gas-phase reaction Al(NEtMe)3 → AlH(NEtMe)2 + MeN=CHMe; ωB97M-V//PBE0-D3(BJ) (remark: not checked against measurements); enthalpy of activation at 298 K (one step) 153.5 kJ mol⁻¹; GTS − G_reactants at 298 K and 1 bar, single step 156 kJ mol⁻¹; GTS − G_reactants at 500 K and 1 bar, single step 158 kJ mol⁻¹; GTS − G_reactants at 700 K and 1 bar, single step 159 kJ mol⁻¹
the aqueous cleavage of the Ge-Ge bond of GeH2(GeH3)-GeH3 (a cluster model of germanium) by F⁻ with NH4⁺, 3 further explicit waters, etchant at 1 mol/L, its parts already together, an alternative to the lowest path found, direct path with no adduct; LC-ωPBE-D3(BJ)/SMD//B3LYP-D4 (remark: this method missed its lab check; rough, as a constrained structure stands in for a saddle; ωB97M-V's barriers for Ge and SiGe are far above those from measured etch rates); Gibbs free energy barrier at 25 °C (largest rise from the reactants or any preceding minimum) 179.5 kJ mol⁻¹
initially clean monoclinic ZrO2(-111) with 10.5 HF per nm² adsorbed, 1.33 nm^2 surface supercell; RPBE//r2SCAN+rVV10 (remark: a rebuilt layer, which a real surface needn't reach); vacuum level offset between the modified and unmodified surfaces (modified minus unmodified), referenced to the bulk-like region of the slab 0.21 eV
F⁻-promoted Ge–Si bond hydrolysis of the SiGe cluster model Ge(SiH3)(OH)2-SiH3 in water, 3 additional explicit water molecules, 1 M etchant, associative mechanism; B3LYP-D4/C-PCM (remark: this method missed its lab check; ωB97M-V's barriers for Ge and SiGe are far above those from measured etch rates); increase in Gibbs energy at 25 °C across the pair of points setting the barrier in ωB97M-V 147.3 kJ mol⁻¹
zinc(II) oxide, sulfur–vacancy complex (SO–VZn), in the q = 0 charge state; r2SCAN; mean Bader charge on 2 Zn atoms at 3.6 Å from the defect centre 1.28 e; mean Bader charge on 4 O atoms at 3.9 Å from the defect centre -1.27 e
non-crystalline In-Zn oxide of metal composition In:Zn = 1:1, Zn atom (bonded to 4 O; to 5 O without the defect; 3.51 Å from the defect) at an O vacancy holding two H (charge +2; as one H on metal and a hydroxyl; the missing O was bonded to 4 In; nearest metals In at 1.9 Å, In at 2.2 Å, In at 2.3 Å, In at 2.3 Å and Zn at 3.5 Å); r2SCAN (remark: not checked against measurements; a learned potential made the glass; without the cell's charged background, about 0.2 eV higher per unit of positive charge; with the core hole its sign may differ); Zn 1s binding energy shift in the initial-state approximation, relative to the Zn mean in the pristine film 0.00 eV; Zn 1s binding energy shift without final-state effects, relative to the same atom in the absence of the defect 0.23 eV
isolated Si adatom on Cu(100); RPBE (remark: not checked against measurements); adatom adsorption energy, E_ads = E(slab+atom) − E(slab) − E(atom) -4.205 eV
otherwise Br-covered Si(001)-2×1, reaction BH3(g) → BH2* + H* (dissociative adsorption) at the two atoms of one dimer (bare Si and bare Si), 2.36 nm² cell; r2SCAN+rVV10; bond distance of the new B-Si bond in the product state 1.95 Å; bond distance of the new H-Si bond in the product state 1.49 Å